DFT results

| Crystal | Space group | Theory | Remark | Result |
|---|---|---|---|---|
| C17H12FNO3 | P21 | r2SCAN+rVV10 | - | m_h* along a 2.4 m_0 |
| ordered Sc5Sb1.5As1.5 | P-62m | r2SCAN | - | 3d orbital population per Sc atom (occupied states) 2.0; Sc 3d-band center vs. E_F (occupied states) -1.84 eV; 5s orbital population per Sb atom (occupied states) 1.5; Sb 5s-band center vs. E_F (occupied states) -10.35 eV; 5p orbital population per Sb atom (occupied states) 3.9; Sb 5p-band center vs. E_F (occupied states) -3.63 eV |
| AgAu5Al2 | Immm | r2SCAN | - | Fermi-level density of states 0.29 per eV per atom |
| La2PdSn3 | Pmm2 | r2SCAN | - | average QTAIM charge of La 1.50 e; average QTAIM charge of Pd -1.00 e; average QTAIM charge of Sn -0.67 e |
| AgI3KTl | P21/m | r2SCAN+rVV10 | - | mean Bader atomic volume of potassium 21.9 Å³; mean Bader atomic volume of thallium 32.9 Å³; mean Bader atomic volume of silver 22.7 Å³; mean Bader atomic volume of iodine 50.1 Å³ |
| Ba3P4Si2 | C2/c | r2SCAN+rVV10 shifted to the HSE06 gap | - | static refractive index n(0) 2.84; ε_∞ 8.05; RI at 589 nm 3.39; optical anisotropy Δn in the long-wavelength limit 0.139; birefringence at 589 nm 0.091; direct absorption onset at α = 1 μm⁻¹ 1.64 eV |
| AlAu4 | P213 | r2SCAN | - | 5d orbital population per Au atom (occupied states) 9.7; Au 5d-band center vs. E_F (occupied states) -4.71 eV; 3p orbital population per Al atom (occupied states) 2.6; Al 3p-band center vs. E_F (occupied states) -4.36 eV |
| NaLaNiWO6 | P21/m | HSE06 | - | computed smallest valence-to-conduction band separation at the same k-point 4.51 eV; computed E_g^SOC 4.40 eV |
| CMoV | P3m1 | r2SCAN | - | R(450 nm) 56 %; R(550 nm) 54 %; R(633 nm) 53 %; R(650 nm) 54 % |
| LaPt4Zn6 | P-6m2 | r2SCAN | - | Drude plasma frequency 3.97 eV; root mean square (RMS) electron velocity on the Fermi surface 6.07 ×10⁵ m/s; ρ_0λ product 19.7 ×10⁻¹⁶ Ω m²; lowest Drude plasma frequency 2.94 eV; highest plasma frequency ω_p in any direction 5.48 eV; product of bulk resistivity and mean free path (ρ_0λ) along the optimal axis 10.7 ×10⁻¹⁶ Ω m² |
| AgF10PXe2 | I4/mcm | r2SCAN+rVV10 | - | electron density-of-states effective mass 2.0 m_0; effective density of states in the conduction band at 300 K 7.2e+19 cm^-3; energy of the next conduction band above the lowest one 0.25 eV; hole effective mass m_p* 0.78 m_0; hole density-of-states effective mass 3.7 m_0; 300 K effective density of valence-band states N_V 1.8e+20 cm^-3 |
| AgAu2Mg | Fm-3m | r2SCAN | - | mean Bader atomic volume of magnesium 5.7 Å³; mean Bader atomic volume of silver 16.6 Å³; mean Bader atomic volume of gold 23.8 Å³ |
| MgPd5Si2Y | P4/mmm | r2SCAN | - | real part of the relative permittivity at 633 nm -4.4; imaginary relative permittivity (2nk) at 633 nm 26 |
| Co2Ge7U3 | Cmmm | r2SCAN | - | computed E_g^SOC 0.00 eV |
| FeMn3Nb2 | C2 | r2SCAN | metallic, and in good metals electrons carry most of the heat | Pugh ratio (K/G) 1.41; longitudinal sound velocity 5.58 km/s; transverse elastic wave velocity v_t 3.37 km/s; average speed of sound 3.72 km/s; T_Debye 457 K; minimum lattice thermal conductivity 1.2 W m-1 K-1 |
| CeAmZr2O7 | Imma | r2SCAN+U | - | average QTAIM charge of Ce 2.17 e; average QTAIM charge of Am 2.10 e; average QTAIM charge of Zr 2.68 e; average QTAIM charge of O -1.38 e |